DFT results

crystal & space group & system & functional & result \\
\hline
Zn2Fe3RhO8 & P4332 & - & r²SCAN+U & OER overpotential 0.59 V; ΔG(OH* → O*) 1.03 eV; free energy of adsorption ΔG$_{ads}$ of OH 0.61 eV \\
B$_2$Co$_5$Ge & I4/mcm & (001) face, slab: large & learned potential, on a structure that it relaxed and DFT didn't & COOH adsorption energy from a machine learning potential (structure relaxed with that potential, not DFT) -0.80 eV; HCOO adsorption energy from a machine learning potential (structure relaxed with that potential, not DFT) -1.16 eV; COOH adsorption energy minus HCOO adsorption energy from a machine learning potential on its own optimised structure without DFT reoptimisation 0.36 eV \\
CsS$_6$TaTi$_2$ & P$\bar{6}$2m & - & r2SCAN meta-GGA & cell volume per atom 26.4 A^3/atom \\
AlSb$_3$ & P6$_3$mc & - & HSE06 hybrid DFT & calculated energy band gap 1.21 eV \\